Simulation summary

transition-state theory on HSE06-D3(BJ)//r2SCAN+rVV10 predicts that the reaction [CH3O3S]* + MoO2Cl2 → Cl* + [CH3O3S]MoO2Cl at a full inhibitor layer of methanesulfonic acid (bound by MeSO3H + OH* → CH3SO3* + H2O; 3.4 per nm²), less one molecule per cell, on amorphous SiO2 surface bearing 4.1 OH groups per nm² (surface cell area 1.45 nm², p = 10 Pa) (remark: not checked against measurements; one patch of a glass that a learned potential made; the slab has a lower form; with estimated vibrations) has a lg(r_net / s⁻¹) per site, competing pathways excluded, T = 250 °C of -9.2, a lg(r_net / s⁻¹) per site, competing pathways excluded, T = 400 °C of -7.4 and a lg(r_net / s⁻¹) per site, competing pathways excluded, T = 550 °C of -6.2.